DFT results

formula & symmetry & system & theory & remark & result \\
\hline
Fe3CoPt4(1 1 0) slab & No. 123 & d_slab = 7.6 Å & HSE06 & doubtful: the cells may be in different spin or electronic states, so their differences needn't come from the stated change & magnetic moment per atom 1.76 μ_B/atom \\
WMoGe2 & P-6m2 & (11-20) surface, 7.9 Å film & PBEsol & - & density of electronic states g(E) within roughly 0.2 eV on either side of the Fermi level 0.347 states/eV per atom \\
Fe6B2Si & Immm & Mn substituting for Fe (10-fold site), 1 in 24 & r2SCAN & - & unit-cell edge length a 6.662 Å; lattice constant b 6.903 Å; lattice parameter c 7.844 Å; mean dopant–neighbour distance over the 10 closest atoms 2.471 Å; ΔV_atom/V_atom 0.362 % \\
KLaYMnO5 & No. 44 & - & r2SCAN+rVV10 & - & average volume per atom 14.3 Å^3/atom \\
SrCuCo2F8(0 1 0) slab & No. 65 & d_slab = 10.8 Å & PBEsol+U & doubtful: it includes the strain energy of another functional's geometry & surface energy 0.39 J m-2 \\
SrIrSi(1 0 0) slab & No. 129 & d_slab = 8.2 Å & HSEsol & - & calculated bandgap 0.00 eV \\
Mg2Pd3Si & No. 166 & neutral Pd-on-Si antisite defect, 24-atom cell, chemical potentials of the pure elements & r2SCAN & - & E_f 1.81 eV \\
Zr3Pd4Sb4 & No. 121 & - & PET-MAD-S 1.6 (machine-learned potential) & - & formation energy from the elements -0.79 eV/atom \\
IrCo2Ni2Al5 & P4mm & - & r2SCAN+rVV10 & doubtful: it includes the strain energy of another functional's geometry & formation energy from the elements -0.69 eV/atom \\
NiNbO4(0 0 1) slab & No. 12 & d_slab = 12.2 Å & r2SCAN & - & workfunction 6.52 eV \\
ZrPd2Ag(1 1 0) slab & No. 123 & d_slab = 7.3 Å & vdW-DF-cx & - & density of electronic states g(E) within roughly 0.2 eV on either side of the Fermi level 0.431 states/eV per atom \\
Rh2Al5 & P63/mmc & Sn substituting for Al (next to 8 Al and 4 Rh), 1 in 20 & HSE06 & doubtful: it includes the strain energy of another functional's geometry & ΔE_sub 1.45 eV \\
Sn6Te7S2 & No. 1 & - & r2SCAN+rVV10 & - & mean nearest-neighbour (NN) distance of sulfur for a coordination number of 3 2.728 Å \\
Ga8Sn(1 1 0) slab & No. 139 & d_slab = 12.3 Å & r2SCAN & - & density of electronic states g(E) within roughly 0.2 eV on either side of the Fermi level 0.380 states/eV per atom \\
Cs2HgF4 & I4/mmm & (001) surface, 7.1 Å film & r2SCAN-L & doubtful: it includes the strain energy of another functional's geometry & surface energy 0.16 J m-2 \\
Mo5RuIrAl & No. 25 & neutral Mo vacancy (site 1 of 3), supercell of 32 atoms & r2SCAN & - & average displacement of first-nearest-neighbor atoms away from the defect site -0.028 Å; largest host-atom relaxation distance 0.152 Å \\